Calculations on a Co interstitial defect complexed with substitutional Zn in Si (total spin moment of 0 μB in the +1 charge state and 1 μB in the 0 charge state) with r²SCAN (remark: the spin is unsure; may be a broken-symmetry spin state; one charge would lose its carrier to a band; this method missed its lab check) yield a (1+/0) defect level above the top of the valence band of -0.04 eV and a donor ionization energy (1+/0) of 0.81 eV.